Calculated properties

We ran r2SCAN+rVV10 on a neutral Se vacancy in HgCdSeS (space group R3m) (Se-rich) and found that its formation energy is 1.40 eV.
When a neutral N vacancy in Sr4SnN4 (space group P-1) (N-rich) is calculated with r2SCAN+rVV10, the formation energy is 1.20 eV.
We ran r2SCAN+U on V<sub>O</sub><sup>×</sup> in CrFeMgO<sub>4</sub> (space group P4<sub>1</sub>22) (oxygen-rich environment) and found that its formation energy is 5.15 eV.
We ran DFT (r2SCAN) on a neutral N vacancy in Hf5TaN3 (space group C2/m) (N-rich) and found that its formation energy is 3.52 eV.
When V<sub>Cd</sub><sup>×</sup> in Cd<sub>2</sub>HgTe<sub>2</sub>Se (space group I-4m2) (cadmium-rich environment) is calculated with r2SCAN+rVV10, the formation energy is 2.46 eV.
We ran DFT (r2SCAN) on V<sub>N</sub><sup>×</sup> in ζ-Mn<sub>2</sub>N (space group Pbcn) (nitrogen-rich environment) and found that its formation energy is 1.34 eV.
We ran DFT (PBEsol) on Vac<sub>Ni</sub><sup>×</sup> in Heusler AlVNi<sub>2</sub> (nickel-rich environment) and found that its formation energy is 1.42 eV.
When V<sub>O</sub><sup>×</sup> in Nb<sub>2</sub>MgO<sub>6</sub> (space group Pbcn) (oxygen-rich environment) is calculated with hybrid DFT (HSE06), the formation energy is 5.77 eV.
We ran DFT (r2SCAN) on V<sub>N</sub><sup>×</sup> in Ti<sub>4</sub>MgN<sub>5</sub> (space group Immm) (nitrogen-rich environment) and found that its formation energy is 3.06 eV.
We ran DFT (r2SCAN) on V<sub>Zn</sub><sup>×</sup> in SnZnSrSe<sub>4</sub> (space group Fdd2) (zinc-rich environment) and found that its formation energy is 3.31 eV.
We ran r2SCAN+rVV10 on V<sub>Ag</sub><sup>×</sup> in ordered AgGaTe<sub>0.5</sub>Se<sub>1.5</sub> (space group C2) (silver-rich environment) and found that its formation energy is 0.50 eV.
We ran DFT (r2SCAN) on V<sub>Se</sub><sup>×</sup> in MgNa<sub>4</sub>Si<sub>2</sub>Se<sub>6</sub> (space group C2) (selenium-rich environment) and found that its formation energy is 2.74 eV.
We ran DFT (LDA) on V<sub>Pt</sub><sup>×</sup> in Pt<sub>7</sub>Ru (space group Fm-3m) (platinum-rich environment) and found that its formation energy is 0.53 eV.
When V<sub>O</sub><sup>×</sup> in Pd<sub>3</sub>NiCaO<sub>8</sub> (space group R-3m) (oxygen-rich environment) is calculated with DFT (r2SCAN), the formation energy is 1.85 eV.
When a neutral N vacancy in Ca3AsN (space group Pnma) (N-rich) is calculated with r2SCAN+rVV10, the formation energy is 3.82 eV.
We ran DFT (r2SCAN) on a neutral S vacancy in PtAsS (space group Pca21) (S-rich) and found that its formation energy is 1.18 eV.